| compound | symmetry | method | remark | excess enthalpy over a mechanical mixture of P3m1 Nb<sub>2</sub>SiSTe and P3m1 Nb<sub>2</sub>SiSSe [meV atom⁻¹] |
|---|---|---|---|---|
| Nb<sub>6</sub>Si<sub>3</sub>S<sub>3</sub>Te<sub>2</sub>Se | P31m, trigonal | DFT-LDA | doubtful: it includes the strain energy of another functional's geometry | 0.071 |